DFT results

crystal  system  theory  IAO net charge q(Cu) [e]  intrinsic atomic orbital charge on the salicylate ligand [e]  q_IAO(OH ligand) [e]  intrinsic atomic orbital (IAO) charge of the most positive hydrogen [e]
aqueous [Cu(C7H5O3)(OH)]⁻ ion  linear, singlet, ligand bound by 1 carboxyl O, protonated at phenolic O; ligand, in any protonation state: salicylate  ωB97M-V/SMD//B3LYP-D4 with no outer waters  0.67  -0.85  -0.82  0.389